Computed values

(1 0 0) Sc$_2$BaF$_8$ surface [C2/m, #12]
functional: r²SCAN
ionization potential: 9.07 eV